Computed values

With PBEsol, we obtain for CaCu5 (space group P6/mmm) a basal-plane ρ_e-ph at 300 K of 7.153 μΩ cm, a phonon resistivity ρ_ph parallel to c at T = 300 K of 3.979 μΩ cm, an EPC constant λ of 0.200 and an average distance an electron travels between collisions at 300 K of 17.06 nm.

With PBEsol, we obtain for half-Heusler ScNiSb (pressurized to 10 GPa) (remark: doubtful: the gap is so narrow that the bands may be inverted) a m_e* of 0.76 mₑ.